Calculated properties

| Crystal | Space group | System | Functional | Remark | Result |
|---|---|---|---|---|---|
| cubic V6RhPt | Pm-3 | rhodium-site cobalt, substituted fraction x = 1/4 | vdW-DF-cx | doubtful: it includes the strain energy of another functional's geometry | ΔE_sub 0.54 eV |
| monoclinic Ag6Sn5 | C2/c | neutral tin vacancy (site 3 of 3), Sn-rich case, periodic cell with 44 atoms | GGA-PBEsol | - | formation energy 1.20 eV |
| monoclinic AgC2O2 | P2_1/c | carbon-site phosphorus (site 2 of 2), 6.25% P doping | mBEEF | - | net spin magnetisation per cell 1 μB; maximum atom-resolved spin moment 0.206 μB |
| CdI2-type silicon disulfide | - | sheet, layer number N = 1 | HSE06+D3 | - | average distance from each atom to its closest neighbor 2.290 angstrom; distance between the outermost atomic planes 2.608 angstrom; a-axis length 3.260 angstrom |